Simulation summary

* Os-doped 2H-MoTe2 (P63/mmc) with 4.17% of Mo sites substituted (5.4×10²⁰ cm⁻³), bulk layered material, dopants in the neutral charge state, periodically repeated, pristine-host r2SCAN+rVV10 cell, C2v (mm2) point symmetry at the dopant site, without SOC: TASK on r2SCAN+rVV10 geometries (remark: not checked against measurements) energy of the conduction valley at K relative to the band edge in the undoped host 0.027 eV, change upon doping in the energy offset of the K conduction valley from the CBM -0.003 eV, energy depth of the K valence valley under the valence band edge, undoped host 0.038 eV, change on doping in the depth of the valence valley at K below the valence band edge -0.002 eV